Calculated properties

rVV10 run on orthorhombic Pb₂SSe (Pmm2), 1.5 GPa finished: relative enthalpy ΔH vs. the P4/nmm polymorph = 3.57 meV/atom
DFT (PBE) run on rhombohedral Hg₂STe (R-3m), 3 GPa (remark: doubtful: it includes the strain energy of another functional's geometry) finished: relative enthalpy ΔH vs. the P4/nmm polymorph = 5.87 meV/atom